Simulation summary

Q: What does r2SCAN give for a Zn atom (bonded to 4 O; 3.92 Å from the defect) at an O vacancy with one H 2.6 Å away (charge -1; as H on metal; the missing O was bonded to 4 Zn; the metals nearest to the vacant site are Zn at 1.5 Å, Zn at 1.6 Å, Zn at 1.8 Å, Zn at 2.1 Å and Zn at 3.5 Å) in Ga-Zn-O in the amorphous phase (Ga:Zn at. ratio 1:2) (remark: such values missed their lab check; a learned potential made the glass; metals trap two of the electrons, and in HSE06 such forms are almost never as stable as charge +1)?
A: The quadrupole coupling C_Q of ⁶⁷Zn is 36.0 MHz and the field-gradient asymmetry η is 0.35.

Q: What does HSE06 on r²SCAN geometries give for a Zn atom (bonded to 4 O; 3.80 Å from the defect) at an O vacancy holding one H (charge +1; as H on metal; the missing O was bonded to 2 Ga and 1 Zn; nearest metals Ga at 1.9 Å, Ga at 2.0 Å, Zn at 2.6 Å, Zn at 3.0 Å and Zn at 3.4 Å) in amorphous Ga-Zn oxide (Ga:Zn = 1:5) (remark: such values missed their lab check; a learned potential made the glass)?
A: The quadrupole coupling C_Q of ⁶⁷Zn is -8.2 MHz.

Task: estimate the HSE06 on r²SCAN geometries result for a Zn atom (bonded to 4 O; 3.47 Å from the defect) at an O vacancy (charge 0; the missing O was bonded to 1 In and 3 Zn; nearest metals Zn at 1.7 Å, Zn at 1.7 Å, Zn at 1.7 Å, In at 2.5 Å and In at 3.4 Å) in amorphous In-Zn oxide (In:Zn = 1:5) (remark: such values missed their lab check; a learned potential made the glass).
Answer: quadrupole coupling C_Q of ⁶⁷Zn -20.9 MHz

Task: estimate the LAK on r²SCAN geometries result for a Zn atom (bonded to 4 O; 2.67 Å from the defect) at interstitial H (charge -1; as a hydroxyl; nearest metals Zn at 2.2 Å, Zn at 2.4 Å, Ga at 2.4 Å, Zn at 2.7 Å and Zn at 2.8 Å) in amorphous mixed oxide of indium, gallium and zinc in the atomic proportions 1:3:6 (remark: such values missed their lab check; a learned potential made the glass; metals trap two of the electrons, and in HSE06 such forms are almost never as stable as charge +1; includes a lasting rearrangement of the glass).
Answer: quadrupole coupling C_Q of ⁶⁷Zn -16.2 MHz